{"compound": "unmodified copper (100)", "system": "ordered monolayer of the carboxylic acid C7H6O2 (R-COOH → RCOO* + ½ H2, R = phenyl), 2-molecule cell, 3.94 molecules/nm²", "method": "BEEF-vdW on rev-vdW-DF2 geometries", "remark": "this kind of calculation missed its lab check; such changes were mostly too negative", "work function difference (coated minus uncoated) [eV]": -0.94}